Compound	Symmetry	expt.	Method	E_form [eV atom⁻¹]
SnRuSe	Pmn21	-	r²SCAN+rVV10	-0.35
Li2AgGe	Fm-3m	-	DFT-PBE	-0.25
SrCu2Sb2	P4/nmm	-	DFT (r2SCAN)	-0.50
LiCa3Ag2P3	Amm2	-	DFT (r2SCAN)	-0.99
copper monochloride (CuCl)	Fm-3m	CuCl (F-43m): formation enthalpy = -137.2 kJ/mol	r²SCAN+rVV10	-0.47
K3Au4Zn5	R3m	-	r²SCAN+rVV10	-0.14
PbSc2Br4Cl4	C2/m	-	rev-vdW-DF2	-1.74
dipotassium sulfite (K2SO3)	P-3m1	formation enthalpy = -1125 kJ/mol (298 K)	DFT (r2SCAN)	-1.86
PtSe	R-3	-	DFT (r2SCAN)	-0.12
TaO2(OH)	Cc	-	r²SCAN+rVV10	-2.45
ZnBe4S5	Cm	-	hybrid DFT (HSE06)	-1.13
TlPb2Se2Cl	I4/mmm	-	DFT (r2SCAN)	-0.82